Calculated properties

Crystal & Symmetry & Case & Functional & avg. 1NN radial relaxation around the defect (+ outward, − inward) [Å] & Largest host-atom relaxation distance [Å] \\
\hline
Ca$_3$Mg$_4$ & P6$_3$/m, hexagonal & neutral vacancy on the Ca sublattice (VCa), 28-site supercell & DFT (r2SCAN) & -0.102 & 0.680 \\
TaMo15 & Pm-3m & neutral Ta-on-Mo antisite (site 1 of 4), 32-atom cell & DFT (r2SCAN) & 0.023 & 0.023 \\